r²SCAN gives Cs5Cd4As2Te2I3 in #123 a bulk modulus B of 18 GPa.
r²SCAN+rVV10 predicts that full-Heusler Fe2TaGa has a ΔEf of -0.17 eV atom⁻¹.
r²SCAN predicts that MoAs2 in #12 has a bulk modulus B of 150 GPa.
r²SCAN+rVV10 predicts that CsK2Sc9Te12 in #12 has a calculated band-gap energy of 0.00 eV.